## θ-Al2O3 (space group C2/m), vacancy of Al next to a vacancy of O, charge -2, spin 1/2, on the Al site with 4 O at a mean 1.77 Å and the O site with 3 Al at a mean 1.83 Å, about Cs symmetry, nucleus: Al with 5 O at 1.85 to 1.99 Å, with the most spin, mean of 2 alike
hybrid DFT (HSE06) results
quadrupole coupling constant C_Q(²⁷Al): 5.87 MHz
asymmetry parameter η: 0.46
integrated spin magnetization in the atom's Voronoi volume: 0.303 electrons
local s-channel spin population (PAW-sphere projection): 0.034 electrons
p-orbital spin population in the atom's PAW sphere: 0.043 electrons
integrated d spin density inside the atomic PAW sphere: 0.013 electrons